PBE+D3(BJ) run on SnGeSi6O16 (#5) (remark: doubtful: it includes the strain energy of another functional's geometry) finished: ΔH_mix relative to GeSi3O8 (C2) and SnSi3O8 (C2) = 2.188 meV atom⁻¹